RPBE//r2SCAN+rVV10 predicts that the etch step (*O)(*Si)(*SiH)SiH + HCl(g) → (*Si)(*SiH)SiHCl + *OH (HCl breaking the Si-O back bond; O inserted in one of its back bonds) on (100) silicon with a 2×1 dimer reconstruction and every dimer atom singly H-terminated (1.18 nm² surface cell) (remark: not checked against measurements) has an energy change on adsorption of the intact reactant (negative if bound) of 0.03 eV and a reaction energy from separated reactants to product of 0.85 eV. HSE06-D3(BJ)//r2SCAN+rVV10 predicts that the etch step (*O)SiF3 + HCl(g) → *OH + SiClF3(g) (HCl breaking the last Si-O back bond) on α-cristobalite SiO2(101) with 4.9 single silanols per nm² (1.63 nm² cell) (remark: not checked against measurements) has an energy change on adsorption of the intact reactant (negative if bound) of -0.42 eV, a reaction energy from separated reactants to separated products of 0.53 eV, an energy change on forming the adsorbed products from the separated reactants of 0.20 eV and an energy required to desorb the volatile reaction product of 0.34 eV.